Compound  System  Method  Remark  Result
beta-gallium oxide  Li_Ga–Zn_Ga complex, charge 0, spin 1/2, on the Ga site with 4 O at a mean 1.84 Å and the Ga site with 4 O at a mean 1.84 Å, about C1 symmetry, nucleus: Ga with 6 O at 1.94 to 2.09 Å, 1.98 Å from the atom with the most spin  DFT-HSE06  -  ⁶⁹Ga quadrupole coupling constant 11.5 MHz; η_Q 0.87; spin-up minus spin-down electron count in the atom's Voronoi cell -0.005 electrons; atomic s spin population ρ_s (PAW sphere) -0.003 electrons; PAW-sphere p spin population of the atom -0.005 electrons; atomic d spin population ρ_d (PAW sphere) 0.001 electrons
wurtzite gallium nitride  Li_Ga–v_N complex, charge 0, spin 1/2, about Cs symmetry, nucleus: Ga with 4 N at 1.93 to 1.99 Å, 5.27 Å from the atom with the most spin, mean of 2 alike  DD-PBE0 on HSE06 geometries  this charge is never the stable one  ⁶⁹Ga quadrupole coupling constant 14.9 MHz; spin-up minus spin-down electron count in the atom's Voronoi cell 0.004 electrons